Within r²SCAN, Sc₈Te in P6̄2m is found to have an unscreened Drude plasma energy of 2.38 eV, a lowest unscreened intraband plasma energy over electric-field directions of 1.21 eV, an energy of the lowest plasmon mode of 13.82 eV, a plasmonic quality factor −ε1/ε2 at 633 nm of 0.02, a solar energy absorption of an opaque layer of 47 % and a visible light transmission (VLT) through a 10 nm film of 24 %.

ZnPt₂La in R3̄m was studied in r²SCAN, where its spectral extent of optical hyperbolicity equals 0.00 eV and its mean ε2 over 800–2500 nm (interband only, no Drude term) equals 36.

Fe5Ni in Cmmm was studied in r2SCAN + SOC, where its orbital moment μL of Ni for b-axis magnetisation equals 0.061 Bohr magnetons and its μ_orb of Ni (spins ∥ a) equals 0.064 Bohr magnetons.

Within r²SCAN, URbO₃Cl in P2₁/m is found to have an oxygen 2p occupation number per atom of 4.4, an O 2p-band center vs. VBM (occupied states) of -2.55 eV, a chlorine 3p occupation number per atom of 5.5 and a Cl 3p-band center vs. VBM (occupied states) of -1.67 eV.

Within r2SCAN+rVV10 shifted to the HSE06 gap, Fr2LiCmBr6 in Fm-3m is found to have a lowest photon energy with direct absorption coefficient α_dir ≥ 10 μm⁻¹ of 6.23 eV, a 589 nm absorption coefficient due to k-conserving transitions of 0.00 per μm and an ideal solar conversion efficiency of a 0.5 micron thick PV cell without phonon-assisted absorption of 0.0 %.

Within r2SCAN+rVV10, LaErPdTe3 in P21/m is found to have a V/N of 28.6 A^3/atom.

Within r²SCAN, Ca2Rh4CuSb3 in P-4m2 is found to have an ε2^inter(3 eV) of 8.7 and an ε2^inter(5 eV) of 5.8.

The 121Sb Mössbauer spectrum of AuSb₂ in Cmcm was studied in r2SCAN+rVV10, where its average isomer shift relative to InSb equals -2.10 mm/s.

AlAuLa in Pnma was studied in r²SCAN, where its DOS at EF equals 0.82 per eV per atom.

Within r2SCAN shifted to the HSE06 gap + SOC, Sb₂OTe₂ in C2/m is found to have a calculated absorption onset energy minus bandgap of 0.17 eV, a lowest photon energy with direct absorption coefficient α_dir ≥ 10 μm⁻¹ of 1.68 eV, a 589 nm absorption coefficient due to k-conserving transitions of 31 per μm and an ideal solar conversion efficiency of a 0.5 micron thick PV cell without phonon-assisted absorption of 8.1 %.

Within r2SCAN+rVV10, AgSeS₅ in P1̄ is found to have an electron DOS effective mass of 3.0 m0, a conduction band effective density of states Nc at 300 K of 1.3e+20 cm⁻³, a gap to the next-higher conduction band of 1.42 eV, a hole effective mass mh* of 1.3 m0, a hole density-of-states effective mass of 3.1 m0 and a VB effective density of states at 300 K of 1.4e+20 cm⁻³.

UNi2Si2 in I4/mmm was studied in r²SCAN, where its bulk elastic modulus equals 147 GPa.